Relaxed structures from a DFT study of Ir on Ga's site in InGaAs2 (P-4m2); In and Ga in alternate (001) planes (the real alloy is mostly random)

They can include metastable forms, forms that only their symmetry keeps from distorting, and reference structures, such as a clean host or a free molecule. Many lattices were held, and may come from another functional. Learned potentials proposed many of the starting structures, and made any amorphous part.

A supercell with the defect (108 As, 53 Ga, 54 In and 1 Ir atoms, charge +2), relaxed in r2SCAN:
216
Lattice="12.459 -12.459 0 12.459 12.459 0 0 0 17.7673" pbc="T T T"
In 8.299 -8.298 0.003
In 8.31 -0.002 0.003
In 12.46 0.002 0
In 16.611 0.002 0
In 20.761 -0.002 0.003
In 8.313 4.161 0.003
In 12.461 4.155 0
In 16.61 4.155 0
As 8.301 -6.223 1.606
As 12.446 -6.223 1.602
As 16.625 -6.223 1.602
As 4.163 -2.08 1.605
As 8.309 -2.077 1.606
As 12.457 -2.077 1.608
As 16.613 -2.078 1.608
As 20.762 -2.077 1.606
As 8.293 2.079 1.604
As 12.452 2.079 1.608
As 16.619 2.079 1.608
As 20.777 2.08 1.604
As 8.311 6.236 1.606
As 12.458 6.235 1.607
As 16.613 6.235 1.608
As 12.448 10.379 1.605
As 12.523 -10.374 1.677
As 4.088 2.084 1.678
Ga 14.536 -6.221 2.908
Ir 2.076 2.064 2.94
Ga 14.535 10.371 2.918
Ga 10.368 -6.218 2.961
Ga 6.242 -2.092 2.96
Ga 10.382 -2.081 2.96
Ga 14.536 -2.091 2.953
Ga 18.689 -2.081 2.96
Ga 6.256 2.076 3.01
Ga 10.378 2.073 2.972
Ga 14.535 2.072 2.965
Ga 18.693 2.073 2.972
Ga 22.814 2.076 3.01
Ga 6.244 6.241 2.961
Ga 10.384 6.228 2.959
Ga 14.536 6.238 2.953
Ga 18.687 6.227 2.959
Ga 10.37 10.367 2.96
As 14.535 -8.408 4.234
As 10.373 -8.296 4.318
As 6.233 -4.159 4.316
As 10.381 -4.151 4.317
As 14.536 -4.181 4.315
As 18.691 -4.151 4.317
As 6.236 -0.013 4.317
As 10.382 -0.003 4.313
As 14.535 -0.012 4.311
As 18.689 -0.004 4.313
As 22.834 -0.013 4.317
As 2.076 0.084 4.255
As 6.239 4.163 4.318
As 10.382 4.153 4.313
As 14.535 4.16 4.31
As 18.689 4.152 4.313
As 10.38 8.3 4.316
As 14.535 8.325 4.317
In 12.435 -12.437 5.932
In 12.437 -8.327 5.926
In 4.157 -4.154 5.917
In 8.306 -4.151 5.924
In 12.457 -4.149 5.918
In 16.614 -4.149 5.918
In 4.177 0.022 5.932
In 8.321 0 5.939
In 12.462 0.002 5.924
In 16.609 0.002 5.924
In 20.749 0 5.94
In 4.174 4.132 5.926
In 8.322 4.158 5.941
In 12.462 4.155 5.923
In 16.609 4.155 5.924
In 20.749 4.158 5.941
In 8.306 8.308 5.924
In 12.455 8.305 5.917
As 12.46 -10.381 7.544
As 8.305 -6.222 7.533
As 12.473 -6.233 7.515
As 16.598 -6.233 7.515
As 4.142 -2.074 7.518
As 8.307 -2.079 7.533
As 12.461 -2.076 7.528
As 16.61 -2.076 7.528
As 20.764 -2.079 7.533
As 4.152 2.078 7.544
As 8.309 2.078 7.534
As 12.461 2.079 7.528
As 16.61 2.079 7.528
As 20.762 2.078 7.534
As 8.307 6.236 7.533
As 12.46 6.234 7.528
As 16.611 6.233 7.528
As 12.47 10.385 7.519
Ga 10.384 -6.242 8.877
Ga 14.536 -6.238 8.885
Ga 2.077 -2.075 8.888
Ga 6.233 -2.068 8.879
Ga 10.387 -2.083 8.886
Ga 14.536 -2.081 8.883
Ga 18.684 -2.083 8.886
Ga 22.838 -2.068 8.879
Ga 2.076 2.073 8.902
Ga 6.245 2.075 8.896
Ga 10.39 2.074 8.889
Ga 14.535 2.074 8.885
Ga 18.681 2.074 8.889
Ga 22.826 2.075 8.896
Ga 6.228 6.217 8.877
Ga 10.385 6.229 8.885
Ga 14.536 6.228 8.883
Ga 18.686 6.229 8.885
As 10.382 -8.308 10.239
As 14.536 -8.307 10.241
As 10.384 -4.163 10.233
As 14.535 -4.159 10.234
As 18.687 -4.163 10.233
As 6.224 -4.148 10.234
As 2.076 -0.003 10.242
As 6.23 -0.001 10.24
As 10.384 -0.005 10.238
As 14.535 -0.003 10.236
As 18.687 -0.005 10.238
As 22.841 -0.001 10.24
As 6.23 4.151 10.239
As 10.385 4.153 10.238
As 14.535 4.152 10.236
As 18.686 4.153 10.238
As 10.388 8.311 10.234
As 14.535 8.306 10.236
In 8.303 -8.305 11.845
In 12.458 -8.304 11.844
In 4.152 -4.152 11.846
In 8.307 -4.152 11.843
In 12.459 -4.148 11.842
In 16.612 -4.148 11.842
In -0.001 0 11.846
In 4.154 0 11.846
In 8.31 0.001 11.847
In 12.461 0.004 11.845
In 16.61 0.004 11.845
In 20.761 0.001 11.847
In 4.154 4.155 11.845
In 8.309 4.154 11.845
In 12.461 4.154 11.846
In 16.61 4.154 11.846
In 8.305 8.307 11.843
In 12.46 8.307 11.846
As 12.458 -10.381 13.449
As 4.154 2.078 13.449
As 8.311 -6.232 13.457
As 12.46 -6.227 13.45
As 16.611 -6.227 13.45
As 4.152 -2.074 13.453
As 8.299 -2.074 13.456
As 12.457 -2.074 13.451
As 16.614 -2.074 13.451
As 20.772 -2.074 13.456
As 8.304 2.078 13.455
As 12.458 2.078 13.454
As 16.613 2.078 13.454
As 20.767 2.078 13.455
As 8.301 6.227 13.457
As 12.458 6.23 13.452
As 16.613 6.23 13.452
As 12.46 10.385 13.453
Ga 10.387 -10.386 14.802
Ga 10.394 -6.229 14.809
Ga 14.535 -6.219 14.795
Ga 18.677 -6.23 14.809
Ga 6.22 -2.079 14.811
Ga 10.381 -2.077 14.803
Ga 14.536 -2.073 14.8
Ga 18.69 -2.077 14.803
Ga 2.076 2.072 14.79
Ga 6.225 2.073 14.803
Ga 10.382 2.074 14.807
Ga 14.535 2.074 14.806
Ga 18.688 2.074 14.807
Ga 10.381 6.225 14.804
Ga 14.535 6.22 14.801
Ga 18.69 6.225 14.804
Ga 10.391 10.38 14.811
Ga 14.535 10.367 14.798
As 14.535 -8.313 16.149
As 10.38 -8.319 16.17
As 6.231 -4.155 16.157
As 10.377 -4.155 16.157
As 14.535 -4.153 16.155
As 18.694 -4.155 16.157
As 2.076 0.001 16.151
As 6.227 0.01 16.172
As 10.381 -0.002 16.161
As 14.535 -0.002 16.16
As 18.689 -0.002 16.161
As 22.843 0.01 16.172
As 6.231 4.14 16.17
As 14.535 4.15 16.16
As 10.384 4.151 16.161
As 18.687 4.151 16.161
As 10.38 8.304 16.157
As 14.535 8.301 16.155
In 12.475 -8.281 17.758
In 16.596 -8.282 17.758
In 8.304 -4.151 17.763
In 12.458 -4.136 17.751
In 16.613 -4.136 17.751
In 0.018 -0.017 17.763
In 4.135 -0.017 17.763
In 8.308 8.308 17.763
In 12.459 8.295 17.751
In 16.612 8.295 17.751
